a 2-atom W cluster adsorbed on Cl-passivated Si(100)-2×1, one Cl bonded to every dimer atom (lowest-energy isomer located, incl. any surface reaction) was studied in HSE06+D3(BJ)//r2SCAN+rVV10 (remark: the same calculation in r2SCAN+rVV10 missed its lab check; it reacts with the surface, and a lower structure may well be missing), where its average binding energy per atom of the supported cluster, free-atom reference (positive = bound) equals 5.73 eV.